Computed values

[PBEsol on r2SCAN geometries] Ta2C (P-3m1), dissolved Ge, rich limits set by the pure elements or spontaneous vacancies, ignoring other compounds (remark: not checked against measurements): equilibrium activation energy of diffusion as an interstitial, from its most stable site (Ta-rich) = 5.05 eV, equilibrium activation energy of diffusion as an interstitial, from its most stable site (C-rich) = 5.73 eV
[optB86b-vdW on r2SCAN geometries] V2AlC (P63/mmc), Cr migration by the vacancy mechanism, on Al's site, paired with a vacancy of Al (remark: not checked against measurements; activation energies built on it missed their lab check): migration barrier (within the (001) plane) = 1.01 eV, top of the highest hop in which the guest moves (above the lowest guest-vacancy pair) = 1.01 eV